formula; case; functional; remark; harmonic normal-mode frequency [1/cm]
otherwise H-saturated Si(111) surface; band of the Si-H stretch of SiH bonded to two Cl and Si (one mode per cell) at the reacting site after the step SiH2Cl2(g) → SiHCl2* + H* (at two neighbouring top atoms (bare Si and bare Si)), 1.2 nm² cell; rev-vdW-DF2; the product may have lower forms; 2146
amorphous SiO2 with 4.1 OH/nm²; "band of the torsion of OH bonded to Si (mixed with the motion of the slab's own bonds; one mode per cell) at the reacting site after the step O-H* + SiMe3Cl → O-SiMe3* + HCl, 1.5 nm² cell"; rev-vdW-DF2; "such values missed their lab check in r2SCAN+rVV10; one small patch, and a learned potential made the glass; the product may have lower forms; less sure, as it couples to atoms that were held"; 745